r2SCAN predicts that a sheet of TiSn$_3$Se$_8$ (in-plane uniaxial ε = -0.75%, ⊥ shortest lattice translation) has a total energy per atom referenced to zero strain of 0.408 meV per atom and a uniaxial stress (tension positive) of -0.454 N/m. PBEsol predicts that silica (space group P6$_3$22, #182) (-0.8% strain applied along the [0001] axis) has a total energy per atom referenced to zero strain of 0.708 meV per atom and a uniaxial tensile stress (negative in compression) of -1.709 GPa. LDA gives K2NiF4-type Ca2GeO4 (space group I4/mmm) (+1.5% uniaxial strain along [110]) a total energy per atom referenced to zero strain of 1.696 meV per atom and a uniaxial tensile stress (negative in compression) of 3.341 GPa. EAM (force field) predicts that CoPt$_3$Ni$_4$ (space group Imm2, #44) ((100)-plane biaxial strain: +1%) has a total energy per atom referenced to zero strain of 1.048 meV per atom and an average in-plane stress (tensile positive) of 1.346 GPa. SevenNet-l3i5 (machine-learned potential) gives In3NP2 (space group P3m1) (+1.6% biaxial strain in the (0001) plane) a total energy per atom referenced to zero strain of 4.459 meV per atom and an average in-plane stress (tensile positive) of 1.971 GPa. PET-OMat-S (machine-learned potential) gives fluorite-type PtSn$_2$ ((111)-plane biaxial strain: -1.5%) a total energy per atom referenced to zero strain of 0.921 meV per atom and an average in-plane stress (tensile positive) of -0.521 GPa. PET-OMat-S (machine-learned potential) gives trirutile copper(II) tantalate (-1.5% strain applied along the [110] axis) a total energy per atom referenced to zero strain of 0.610 meV per atom and a uniaxial tensile stress (negative in compression) of -1.515 GPa. PET-OMat-S (machine-learned potential) gives In$_2$Ga$_3$Al$_3$As$_8$ (space group P3m1, #156) ((10$\bar{1}$0)-plane biaxial strain: -2.4%) a total energy per atom referenced to zero strain of 11.23 meV per atom and an average in-plane stress (tensile positive) of -3.032 GPa. LDA gives Ca$_2$AuO$_2$Cl (space group R$\bar{3}$m, #166) ((0001)-plane biaxial strain: +1%) a total energy per atom referenced to zero strain of 1.479 meV per atom and an average in-plane stress (tensile positive) of 1.330 GPa. PET-OMAD-S+D3(BJ) (machine-learned potential) gives tetraphosphorus nonasulfide (space group P2$_1$/c, #14) (+1% strain applied along the [100] axis) a total energy per atom referenced to zero strain of 0.146 meV per atom and a uniaxial tensile stress (negative in compression) of 0.202 GPa. PET-MAD-S 1.6 (machine-learned potential) gives Ta$_5$Nb$_4$ (space group I4/mmm, #139) (+3% strain applied along the [001] axis) a total energy per atom referenced to zero strain of 2.600 meV per atom and a uniaxial tensile stress (negative in compression) of 1.671 GPa. SevenNet-0 (machine-learned potential) gives BaMnOsO$_6$ (space group P312, #149) (-4.5% biaxial strain parallel to (0001), zero out-of-plane strain) a total energy per atom referenced to zero strain of 43.36 meV per atom and an average in-plane stress (tensile positive) of -10.91 GPa. MACE-MPA-0 (machine-learned potential) gives Ga$_5$Al$_3$P$_8$ (space group Amm2, #38) (-3% [001] uniaxial strain, lateral dimensions fixed) a total energy per atom referenced to zero strain of 7.265 meV per atom and a uniaxial tensile stress (negative in compression) of -3.752 GPa. PBEsol gives α-PbO2-type germanium dioxide (space group Pbcn, #60) ((010)-plane biaxial strain: -3%) a total energy per atom referenced to zero strain of 24.85 meV per atom and an average in-plane stress (tensile positive) of -14.25 GPa. SevenNet-l3i5 (machine-learned potential) predicts that potassium hexachlorotantalate(IV) (space group Fm$\bar{3}$m, #225) ((110)-plane biaxial strain: +1%) has a total energy per atom referenced to zero strain of 0.334 meV per atom and an average in-plane stress (tensile positive) of 0.181 GPa. r2SCAN gives In$_5$Sn$_2$ (space group C2/m, #12) (+1.5% [100] uniaxial strain, lateral dimensions fixed) a total energy per atom referenced to zero strain of 1.245 meV per atom and a uniaxial tensile stress (negative in compression) of 1.022 GPa. PBEsol predicts that Sn$_7$S$_2$Se$_2$Te$_3$ (space group R$\bar{3}$m, #166) (+2.4% biaxial strain parallel to (0001), zero out-of-plane strain) has a total energy per atom referenced to zero strain of 11.21 meV per atom and an average in-plane stress (tensile positive) of 2.635 GPa. PET-OMat-S+D3(BJ) (machine-learned potential) predicts that CuAs2O4 (space group P42/mbc) (+1.5% biaxial strain in the (110) plane, other dimensions held) has a total energy per atom referenced to zero strain of 2.158 meV per atom and an average in-plane stress (tensile positive) of 1.466 GPa. PET-OMat-S (machine-learned potential) gives Li$_2$MnSnSe$_4$ (space group I$\bar{4}$, #82) ((110)-plane biaxial strain: +3%) a total energy per atom referenced to zero strain of 7.001 meV per atom and an average in-plane stress (tensile positive) of 1.473 GPa. LDA predicts that rock-salt YN (space group Fm-3m) (-1% uniaxial strain along [001]) has a total energy per atom referenced to zero strain of 1.508 meV per atom and a uniaxial tensile stress (negative in compression) of -3.562 GPa. PET-MAD-S 1.6+D3(BJ) (machine-learned potential) gives La$_4$Ti$_3$O$_{12}$ (space group R$\bar{3}$, #148) ((11$\bar{2}$0)-plane biaxial strain: -2%) a total energy per atom referenced to zero strain of 9.076 meV per atom and an average in-plane stress (tensile positive) of -6.295 GPa. SevenNet-l3i5 (machine-learned potential) gives UCo$_2$Ge$_2$ (space group I4/mmm, #139) ((001)-plane biaxial strain: +0.8%) a total energy per atom referenced to zero strain of 0.903 meV per atom and an average in-plane stress (tensile positive) of 1.155 GPa. EAM (force field) gives B19 TiAu (-1.5% strain applied along the [010] axis) a total energy per atom referenced to zero strain of 1.005 meV per atom and a uniaxial tensile stress (negative in compression) of -1.320 GPa. MACE-MPA-0 (machine-learned potential) predicts that TaSbRh6 (space group P4/mmm) (-3.6% uniaxial strain along [110], other dimensions held) has a total energy per atom referenced to zero strain of 29.31 meV per atom and a uniaxial tensile stress (negative in compression) of -18.50 GPa.